1. N_O near the a-HfO2/a-InGaZn4O7 interface, 2.8 Å into the amorphous HfO2 from interface 2, at a site bonded to 3 Hf + 1 Zn, Fermi level at the VBM of amorphous InGaZn4O7, against N2 molecules and O2 molecules: HISS (remark: one site in one model; not converged with the cell's size; not checked against measurements) ΔHf (q = 0) 5.40 eV, ΔHf (q = -1) 7.65 eV
2. clean β-Si3N4(0001) surface, surface N atom (bonded to 2 Si, and to Si of the adsorbate; 0.3 Å below the adsorbate-free surface's top heavy atom) beside reacted trisilylamine (split into H6NSi3 (on N and Si) and 3 × H (on Si)), adsorbed at a surface density of 0.67 × 10¹⁴ per cm²: r2SCAN ΔSCF on r2SCAN+rVV10 geometries (remark: its lab check passed, but had no case like this; the surface is metastable, as it has a lower form; other products may be lower) N 1s binding energy (referenced to the vacuum level of the adsorbate-free surface, calibrated to one measured line) 403.51 eV, N 1s chemical shift referenced to the substrate's own N 1s line 0.88 eV, N 1s XPS shift due to initial-state effects, measured from the substrate's own peak 0.80 eV, final-state relaxation term in BE(N 1s) − BE(substrate N 1s) 0.08 eV
3. MgO in Fm-3m, Pt on Mg's site, net spin 1 μB at charge -1 and 0 μB at charge -2: HSE06 (remark: such energies were too low in their lab check) optical ionization energy (vertical) for electron detrapping from charge -2 3.42 eV, vertical emission energy for radiative hole capture at charge state -2 3.12 eV
4. a-InGaZnO (In:Ga:Zn = 1:3:2), Ga atom (bonded to 4 O at 1.86 to 1.94 Å), quenched structure 6, no defects: r²SCAN (remark: such values missed their lab check; a learned potential made the glass) nuclear quadrupole coupling constant C_Q of ⁷¹Ga 25.5 MHz, quadrupole asymmetry parameter η 0.36
5. sphalerite-type CdTe, V_Te, total spin moment of 1 μB in the +1 charge state and 0 μB in the 0 charge state: HSE06 + one-dimensional multiphonon theory (remark: one charge is never the lowest (negative U); one vibration describes it poorly; near or past the s-wave limit, so it only shows fast capture; such values missed their lab check badly, and real capture can be far faster) direct nonradiative multiphonon electron capture cross section at room temperature, initial charge state +1 2.8e-13 cm², direct nonradiative multiphonon electron capture cross section at T = 450 K, initial charge state +1 2.9e-13 cm², electron capture coefficient Cn at room temperature by direct multiphonon capture, initial charge state +1 1.1e-05 cm³/s, Eσ for electron capture near 300 K, initial charge state q = +1 0.01 eV
6. Ru-site Mn at the coincidence interface of RuAl(110) on O-terminated α-quartz SiO2(0001), Γ = 1/1.26 atoms/nm², 10:6 interface supercell, twisted by 0°, SiO2 lattice strained 1.1% and -1%: RPBE (remark: not checked against measurements; an idealized interface, with no sites tried inside the SiO2; the partner has distorted; the host has moments that may be an artifact; the interface was relaxed in a higher electronic state) min E_seg vs. substitutional solute in bulk RuAl (E_seg < 0: segregation favored) -1.17 eV
7. trigonal Pd2Al3 in P-3m1, freestanding (10-10) thin film (t = 1.9 nm), thickness 16 atomic layers, two Al-terminated surfaces, T = 300 K, I ∥ [0001]: RPBE on rescaled r2SCAN geometries (remark: not checked against measurements) width-normalized ballistic conductance 8.64 G₀/nm, area-normalized ballistic conductance 0.347 ×10¹⁵ S/m², ballistic conductance per unit area relative to bulk 0.762, σ/σ_bulk (same constant τ) 0.694
8. pristine monoclinic ZrO2(001), C atom (in C5H7O2; bonded to H and 2 C) of reacted acetylacetone (enol) (split into C5H7O2 (on Zr) and H (on O)), adsorbed at a surface density of 0.93 × 10¹⁴ per cm²: PBEsol ΔSCF on r2SCAN+rVV10 geometries (remark: its lab check passed, but had no case like this; the surface is metastable, as it has a lower form; other products may be lower) C 1s binding energy (referenced to the vacuum level of the adsorbate-free surface, calibrated to one measured line) 290.36 eV